Task: estimate the r2SCAN result for the (10-1) surface of La4Cu2Te3 (C2/m).
Answer: surface energy per unit area 0.63 J/m²

Q: What does r2SCAN give for CoN<sub>2</sub>Tc (P-6m2) (remark: the magnetic order is undecided)?
A: The magnetization M is 0.00 μB per atom.

Task: estimate the GLLB-SC result for PSi<sub>5</sub>Zn (P-3m1).
Answer: calculated GLLB-SC direct–fundamental gap difference 0.71 eV

Task: estimate the r2SCAN result for AlFGe<sub>3</sub>HKMg<sub>6</sub>O<sub>14</sub> (P1).
Answer: magnetization M 0.00 μB per atom